DFT results

[DFT-PBEsol] Ag2BaO2 [I4_1/amd]: enthalpy of formation = -1.15 eV atom⁻¹
[MS2] FeAl3 [P42/mnm] (remark: doubtful: it includes the strain energy of another functional's geometry): enthalpy of formation = -0.27 eV atom⁻¹; vs observed: FeAl3 (C2/m): formation enthalpy = -25 kcal/mol (298 K)
[DFT-HSE06] NiMnS4 [C2/m], sheet, 1-layer slab (remark: doubtful: it includes the strain energy of another functional's geometry): enthalpy of formation = -0.40 eV atom⁻¹
[DFT-PBEsol] ZnNaCsS2 [C2/c]: enthalpy of formation = -1.05 eV atom⁻¹
[DFT-r2SCAN] Sr2SbBr [R-3m]: enthalpy of formation = -1.75 eV atom⁻¹
[DFT-PBEsol] Si2GeN4 [P21/m]: enthalpy of formation = -0.90 eV atom⁻¹
[DFT-HSE06] Ti3Ta5Si8 [Cm]: enthalpy of formation = -0.63 eV atom⁻¹
[HSE06+D3(BJ)] VHfS2Se2 [C2/m], sheet, 1-layer slab (remark: doubtful: it includes the strain energy of another functional's geometry): enthalpy of formation = -1.15 eV atom⁻¹
[DFT (LDA)] NiCuAl3 [R3m] (remark: doubtful: it includes the strain energy of another functional's geometry): enthalpy of formation = -0.23 eV atom⁻¹
[DFT-PBEsol] Bi4In2Ba3 [C2/m]: enthalpy of formation = -0.67 eV atom⁻¹
[DFT-r2SCAN] AlPtLu [Pnma]: enthalpy of formation = -1.26 eV atom⁻¹
[vdW-DF-cx] Ni3IrSe8 [P-3m1], sheet, 1-layer slab (remark: doubtful: it includes the strain energy of another functional's geometry): enthalpy of formation = -0.14 eV atom⁻¹
[DFT-r2SCAN] Rb5TlCl2Br4 [Cm]: enthalpy of formation = -1.96 eV atom⁻¹
[DFT-PBEsol] Li3NbO4 [Pmn21]: enthalpy of formation = -2.45 eV atom⁻¹
[revTPSS] La2W3O12 (lanthanum(III) tungstate) [C2/c] (remark: doubtful: it includes the strain energy of another functional's geometry): enthalpy of formation = -2.51 eV atom⁻¹; vs observed: formation enthalpy = -4540 kJ/mol
[DFT-PBEsol] GaAlNiY [Cmc2_1]: enthalpy of formation = -0.68 eV atom⁻¹
[DFT-HSE06] SrTeF6 [C2/m]: enthalpy of formation = -2.80 eV atom⁻¹
[DFT-PBEsol] SbTeSe [C2/m]: enthalpy of formation = -0.12 eV atom⁻¹
[DFT (LDA)] MgCaGe [Pnma] (remark: doubtful: it includes the strain energy of another functional's geometry): enthalpy of formation = -0.67 eV atom⁻¹
[MACE-MPA-0+D3(BJ) (machine-learned potential)] ZrHf2S2Se4 [C2/m], sheet, 1-layer slab: enthalpy of formation = -1.37 eV atom⁻¹
[r²SCAN+D3(BJ)] LaI3 (lanthanum triiodide) [Cmcm]: enthalpy of formation = -2.06 eV atom⁻¹; vs observed: formation enthalpy = -699 kJ/mol (298 K)
[MS2] ordered BaGaSn0.5Ge0.5Sb3 [Pm] (remark: doubtful: it includes the strain energy of another functional's geometry): enthalpy of formation = -0.31 eV atom⁻¹
[DFT-HSE06] Y2Mg3 [P4/mmm] (remark: doubtful: it includes the strain energy of another functional's geometry): enthalpy of formation = -0.11 eV atom⁻¹
[DFT-r2SCAN] CoMoP [Pnma]: enthalpy of formation = -0.57 eV atom⁻¹
[DFT-r2SCAN] VW2Ta2C5 [I4/mmm]: enthalpy of formation = -0.32 eV atom⁻¹
[DFT-r2SCAN] Ga2Au2Y [P4/nmm]: enthalpy of formation = -0.67 eV atom⁻¹
[PET-OMat-S (machine-learned potential)] Cd2Zn6Se5STe2 [Cm]: enthalpy of formation = -0.61 eV atom⁻¹
[r²SCAN+SOC] Pd2PtTe6 [R-3] (remark: doubtful: it includes the strain energy of another functional's geometry): enthalpy of formation = -0.35 eV atom⁻¹
[r²SCAN+SOC] Nb2ZrCN2 [P-3m1] (remark: doubtful: it includes the strain energy of another functional's geometry): enthalpy of formation = -1.27 eV atom⁻¹
[MACE-MPA-0 (machine-learned potential)] Al4Ni2Co [C2/m]: enthalpy of formation = -0.48 eV atom⁻¹
[r²SCAN+rVV10] MnGa2O4 (manganese gallate) [C2/m] (remark: not the ground state; doubtful: it includes the strain energy of another functional's geometry): enthalpy of formation = -2.03 eV atom⁻¹
[DFT-PBEsol] Co3Mo4 [P6/mmm]: enthalpy of formation = -0.02 eV atom⁻¹